Computed values

compound, symmetry, case, functional, remark, result
ZrMoN2, P-6m2, "neutral N vacancy (next to 2 Mo and 3 Zr), 32-atom cell", HSE06, -, density of electronic states g(E) within roughly 0.4 eV on either side of the Fermi level 0.330 states/eV per atom
Cu1 Hf1 Sn1, P6_3mc, -, r2SCAN, -, density of electronic states g(E) within roughly 0.4 eV on either side of the Fermi level 0.340 states/eV per atom
Cr3 Mn2 V3, Pmmm, "nickel dopant on a chromium site (next to 2 Cr and 6 V), 1 in 12", SOGGA, -, density of electronic states g(E) within roughly 0.4 eV on either side of the Fermi level 0.733 states/eV per atom
Co1 Ge1 O6 Tl2, R3, "tin dopant on a thallium site (site 2 of 2), 1 in 8", r2SCAN, -, density of electronic states g(E) within roughly 0.4 eV on either side of the Fermi level 0.063 states/eV per atom; spin polarization near the Fermi level -19.86 %; net magnetic moment of the simulation cell (spin only) 11.92 μ_B; largest atomic spin magnetic moment 2.630 μ_B
Ca1 Y8, I4/mmm, -, r2SCAN, -, density of electronic states g(E) within roughly 0.4 eV on either side of the Fermi level 1.659 states/eV per atom
Ge1 In8 O4 Si3, C2, -, PBEsol, "doubtful: the average over energy may be far from the value at the Fermi level itself, and can even change the other way", density of electronic states g(E) within roughly 0.4 eV on either side of the Fermi level 0.141 states/eV per atom
Ca1 Hf3 N4, P6_3/mmc, -, optB88-vdW, -, density of electronic states g(E) within roughly 0.4 eV on either side of the Fermi level 0.239 states/eV per atom
Hf3Zr3AuSb2, P31m, -, HSE06, -, density of electronic states g(E) within roughly 0.4 eV on either side of the Fermi level 0.450 states/eV per atom
Au8 Ca1 Ni4, C2/m, "neutral calcium-on-nickel antisite defect, 26-atom cell", HSE06, -, density of electronic states g(E) within roughly 0.4 eV on either side of the Fermi level 0.367 states/eV per atom
CaZn2GaSi, I-4m2, "Au substituting for Ga, 1 in 5", r2SCAN, -, density of electronic states g(E) within roughly 0.4 eV on either side of the Fermi level 0.256 states/eV per atom
Ba1 Ni2 Si1, P6_3/mmc, "neutral vacant nickel site, 32-atom cell", TM, -, density of electronic states g(E) within roughly 0.4 eV on either side of the Fermi level 0.713 states/eV per atom
Sc3Ni8In, P3m1, "Lu substituting for Sc (next to 1 In, 12 Ni and 3 Sc), 16.7% Lu", HSEsol, -, density of electronic states g(E) within roughly 0.4 eV on either side of the Fermi level 0.458 states/eV per atom
C7 Hf6 Nb1, R-3m, "neutral vacant hafnium site (site 3 of 3), 42-atom cell", PBEsol, -, density of electronic states g(E) within roughly 0.4 eV on either side of the Fermi level 0.326 states/eV per atom
IrCo9, P-6m2, "Ni substituting for Co (site 4 of 5), 11.1% Ni", BEEF-vdW, -, density of electronic states g(E) within roughly 0.4 eV on either side of the Fermi level 1.028 states/eV per atom; spin polarization near the Fermi level -47.04 %; net magnetic moment of the simulation cell (spin only) 13.94 μ_B; largest atomic spin magnetic moment 1.675 μ_B
SrAu10Zn2, P-1, "neutral Au interstitial, 26-atom cell", SOGGA11, -, density of electronic states g(E) within roughly 0.4 eV on either side of the Fermi level 0.284 states/eV per atom
La1 Pd4 Se2, P4_2/mnm, "barium dopant on a lanthanum site, 1 in 4", SCAN+rVV10, -, density of electronic states g(E) within roughly 0.4 eV on either side of the Fermi level 0.493 states/eV per atom
Sc3FeC3, Cmcm, "Mo substituting for Fe, 1 in 4", PBEsol, -, density of electronic states g(E) within roughly 0.4 eV on either side of the Fermi level 0.579 states/eV per atom; spin polarization near the Fermi level -4.23 %; net magnetic moment of the simulation cell (spin only) 0.594 μ_B; largest atomic spin magnetic moment 0.541 μ_B
Ga8 N3 P3 Sb2, P1, -, r2SCAN, -, density of electronic states g(E) within roughly 0.4 eV on either side of the Fermi level 0.088 states/eV per atom
Ge2 Ni1 Si2 Ti3, Pm, "molybdenum dopant on a titanium site (6-fold site), 1 in 12", PBEsol, -, density of electronic states g(E) within roughly 0.4 eV on either side of the Fermi level 0.560 states/eV per atom
Ca1 Fe6 Ge6, P6/mmm, "platinum dopant on an iron site, 1 in 18", HSE06, "doubtful: the run may have ended in a false, metastable or unconverged electronic or spin state", density of electronic states g(E) within roughly 0.4 eV on either side of the Fermi level 0.231 states/eV per atom; spin polarization near the Fermi level 3.55 %; net magnetic moment of the simulation cell (spin only) 1.134 μ_B; largest atomic spin magnetic moment 2.819 μ_B
Ge1 In4 S3, Pmmn, "gold dopant on a germanium site, 1 in 4", SG4, -, density of electronic states g(E) within roughly 0.4 eV on either side of the Fermi level 0.196 states/eV per atom
Nb3Au, Pm-3n, "Pt substituting for Nb, 1 in 24", r2SCAN+SOC, -, density of electronic states g(E) within roughly 0.4 eV on either side of the Fermi level 1.014 states/eV per atom
Ca2HfZr3Ir4, C222, -, WC, -, density of electronic states g(E) within roughly 0.4 eV on either side of the Fermi level 0.649 states/eV per atom
In1 Sn3 Ti12, Pmmm, "neutral vacant tin site (site 1 of 2), 32-atom cell", OFR2, -, density of electronic states g(E) within roughly 0.4 eV on either side of the Fermi level 1.547 states/eV per atom